Crystal & Symmetry & System & Functional & Remark & Result \\
\hline
Sn$_4$S$_7$O & P1 & - & PBEsol & - & polycrystalline shear wave velocity 1.515 km/s; Debye temperature Θ$_D$ from the average sound velocity 168.0 K \\
Al$_3$PSb$_2$ & P3m1 & - & PET-OMat-S+D3(BJ) (machine-learned potential) & without LO-TO splitting & maximum zone-center phonon frequency (no LO-TO splitting) 431 1/cm \\
chalcopyrite CuGaTe2 & I-42d & -1.5% uniaxial strain along [110] & HSE06 & - & atomic volume 27.4 A^3/atom \\
Y2CuO2 & I4/mmm & - & MACE-MPA-0 (machine-learned potential) & - & bulk modulus B 49 GPa \\
La-Pd-Cu-Zn compound LaPdCuZn & R3m & biaxially strained by -3.6% in the (11-20) plane & r2SCAN & - & atomic volume 19.3 A^3/atom \\
HfSi$_5$C$_6$ & R3 & biaxially strained by -3% in the (0001) plane & r2SCAN & - & frequency of the lowest Γ-point optical mode (negative values denote imaginary frequencies) 139.0 1/cm; ⟨ε$_∞$⟩ 7.879; directionally averaged long-wavelength refractive index 2.807; birefringence (n$_e$ − n$_o$) 0.083 \\
Ba-Al-Au compound Ba$_2$AlAu & Amm2 & - & r2SCAN & - & ρ 5.822 g/cm3; mean NN distance 2.983 angstrom; a 4.655 angstrom; cell parameter along the b axis 5.355 angstrom; c-axis length 11.41 angstrom; mean distance between the aluminum site and the 2 closest atoms 2.537 angstrom \\
Hf3ZrO8 & P-4m2 & -0.75% biaxial strain in the (100) plane & PET-MAD-S 1.6+D3(BJ) (machine-learned potential) & - & strain energy E$_s$ 1.193 meV per atom; mean in-plane stress σ$_∥$ (positive = tensile) -2.406 GPa \\
Ag$_6$AsPS$_8$ & Pm & -2.4% axial strain in the [100] direction & CHGNet 0.3.0 (machine-learned potential) & - & atomic volume 22.9 A^3/atom \\
Ba$_4$Cd$_2$Sb$_3$P & Cm & - & PBEsol & - & heat of formation -0.86 eV per atom \\
iridium oxide IrO$_3$ & P6$_3$22 & - & r2SCAN & - & electronic DOS in a window of about ±0.2 eV centered on the Fermi energy 0.628 states/eV per atom \\
beryllium cadmium mercury selenide BeCdHgSe$_3$ & Cm & - & HISS & - & theoretical E$_g$ (direct) 1.800 eV \\